Calculated properties

According to r²SCAN+rVV10, the band of the skeletal bend at C bonded to O, Ru and two W (mixed with the symmetric Ru-C stretch of CH2 bonded to C and Ru; 2 modes per cell) at the reacting site after the step Ru(dmbd)(CO)3 → Ru(dmbd)(CO)2* + CO* (dmbd = 2,3-dimethylbutadiene) on bare (110)-oriented W (1.1 nm² cell) (remark: the product may have lower forms) has a band composition (share of the assigned motion) of 21 %.
According to DFT-r2SCAN, a recoiling F atom in AlF3 (α-AlF3 structure, bonded to 2 Al, 176-atom cell at 0 K, kicked about 3° off [11-20], 39° from pointing at a bonded neighbour, on a line that passes 0.2 Å from the F atom 4.8 Å ahead, one trajectory after a recoil of 22.6 eV) (remark: not checked against measurements) has a stored defect energy after relaxation of 5.53 eV.